According to GGA-PBE, Mg substituting for Na (13-fold site) in Na2BaSi4 [Ima2] (1 in 8) has an a-axis lattice constant of 9.481 angstrom, a b-axis length of 18.14 angstrom, a lattice constant c of 8.560 angstrom, a mean dopant–neighbour distance over the 13 closest atoms of 3.520 angstrom and a relative change in volume per atom of -0.782 %. At the r²SCAN level, carbon-site boron (B_C) in wurtzite SiC (1 in 18) shows an a-axis lattice constant of 3.084 angstrom, a lattice constant c of 5.082 angstrom, a mean dopant–neighbour distance over the 4 closest atoms of 1.938 angstrom and a relative change in volume per atom of 1.322 %.